Simulation summary

Calculations on ThCdSe3 (thorium cadmium selenide) (space group Cmcm) with LDA yield a CBM effective mass of 0.19 m_e. Calculations on layered hexagonal aluminium nitride (space group P63/mmc) with PBEsol yield an isotropic shear modulus μ (Hill approximation) of 124.6 GPa, a VRH-averaged elastic modulus E of 313.1 GPa, an energy difference ΔE with respect to the wurtzite phase of 87.22 meV per atom, a ν (Hill average) of 0.256 and an isotropic aggregate VP of 10.44 km s⁻¹. Experimentally, AlN (P63mc) has a shear modulus of 131 GPa (ceramic, average over several tests, plate impact tests), a Poisson's ratio of 0.24 (ceramic) and a longitudinal speed of sound of 10.4 km/s. Experimentally, AlN (hexagonal, P63mc) has a Young's modulus of 350 GPa (ceramic, approximate).